DFT results

| crystal | symmetry | system | experiment | theory | remark | result |
|---|---|---|---|---|---|---|
| CuZrNbO5 | P21/c, no. 14 | NSP calculation | - | r2SCAN+rVV10 | - | average volume per atom 11.9 Å³/atom |
| ScNbMn4 | R3m, no. 160 | (10-17) surface plane | - | r2SCAN+rVV10 | - | surface formation energy 2.25 J/m² |
| Heusler Pd2TiSn | Fm-3m, no. 225 | - | - | r2SCAN+rVV10 | - | formation energy per atom -0.63 eV atom⁻¹ |
| LuOsPd | P-1, no. 2 | - | - | DFT-r2SCAN | - | average volume per atom 17.8 Å³/atom |
| Ta2WO7 | P2/c, no. 13 | - | - | r2SCAN+rVV10 | - | average volume per atom 11.5 Å³/atom |
| DyYbHf | P312 | - | - | DFT-r2SCAN | 4f moments left out; the magnetic order is undecided | max. atomic moment 0.24 μB; magnetization 0.05 T; unsigned degree of spin polarisation at EF 6 %; FM stabilisation energy against the most favourable competing order 0.0 meV per magnetic atom |
| Ti2Mn2GaC3 | P63/mmc, no. 194 | (10-10) surface plane | - | DFT-r2SCAN | - | surface formation energy 1.87 J/m² |
| MnZnAl2 | I4/mmm, no. 139 | - | - | DFT-r2SCAN | - | max. atomic moment 3.04 μB; magnetization 0.00 T; unsigned degree of spin polarisation at EF 0.00 %; FM stabilisation energy against the most favourable competing order -295.5 meV per magnetic atom |
| ScPtAs | Pnma, no. 62 | - | - | HSE06 with spin-orbit coupling | - | HSE06+SOC band gap 0.00 eV; E_inv (HSE06, negative for inverted bands) -1.20 eV |
| NbV7O8 | Cmm2, no. 35 | - | - | DFT-HSE06 | - | total magnetic moment per atom 0.00 μ_B/atom |
| Gd2SnO5 | Cm, no. 8 | - | - | r2SCAN+rVV10 | - | volumetric mass density 7.68 g/cc; energy relative to the most stable decomposition products 71 meV/atom; crystal binding energy relative to isolated atoms 6.37 eV atom⁻¹ |
| Li8Tl4Bi3Sb | P-3m1 | - | - | r2SCAN+rVV10 | - | volumetric mass density 7.51 g/cc; energy relative to the most stable decomposition products 44 meV/atom; crystal binding energy relative to isolated atoms 2.46 eV atom⁻¹; D(EF) 0.01 per eV per atom |
| Sc3Co3Ge2As | P-62m, no. 189 | - | - | DFT-PBEsol | - | bulk modulus K 148 GPa |
| lonsdaleite-type Sn | - | - | Sn (I41/amd): cohesive energy 3.14 eV per atom (0 K); Sn (β (white), I41/amd): density 7290 kg/m³ (293 K) | DFT-r2SCAN | - | volumetric mass density 5.57 g/cc; crystal binding energy relative to isolated atoms 3.24 eV atom⁻¹; D(EF) 0.02 per eV per atom |
| Cr9Te | P-3m1, no. 164 | - | - | r2SCAN+rVV10 | - | max. atomic moment 2.91 μB; magnetization 0.00 T; unsigned degree of spin polarisation at EF 0.00 % |
| Ti3Mn2FeN | Fd-3m, no. 227 | - | - | DFT-PBEsol | - | max. atomic moment 1.04 μB; magnetization 0.31 T; unsigned degree of spin polarisation at EF 39 %; FM stabilisation energy against the most favourable competing order 10 meV per magnetic atom |
| Ca2MnAl3 | P63/mmc, no. 194 | - | - | DFT-r2SCAN | - | formation energy per atom -0.33 eV atom⁻¹ |
| Mg4Pd7Sb4 | P-43m | - | - | DFT-r2SCAN | - | average volume per atom 17.9 Å³/atom |
| NbVO5 | I-4 | - | - | DFT-r2SCAN | - | volumetric mass density 3.71 g/cc; energy relative to the most stable decomposition products 42 meV/atom; crystal binding energy relative to isolated atoms 6.29 eV atom⁻¹ |
| PdPS | Pbcn | - | - | r2SCAN+rVV10 | - | total magnetic moment per atom 0.00 μ_B/atom |
| SrInRuO5 | C2/c, no. 15 | - | - | DFT-r2SCAN | - | total magnetic moment per atom 0.00 μ_B/atom |
| CrWO4 | C2/m, no. 12 | - | - | DFT-HSE06 | - | calculated energy band gap 1.81 eV |
| Y2PaC2 | P-3m1, no. 164 | - | - | DFT-r2SCAN | - | average volume per atom 20.5 Å³/atom |
| Cu2Cd3O5 | C2/c, no. 15 | - | - | G₀W₀@HSE06 | - | G0W0/HSE06 lowest spin-allowed direct bandgap 1.64 eV; splitting between majority- and minority-spin conduction band edges in HSE06-based G0W0 0.18 eV; QP energy gap Eg from HSE06-based G0W0 1.46 eV; valence band edge spin splitting (HSE06+G0W0) 0.64 eV |